First-principles data

| formula | case | method | highest Hirshfeld spin population on one carbonyl ligand | Hirshfeld spin population on the trimethylamine ligand |
|---|---|---|---|---|
| gaseous Pt(CO)2(NMe3)⁺ | doublet, cation of: dicarbonyl(trimethylamine)platinum | ωB97X-D3(BJ) | 0.11 | 0.1 |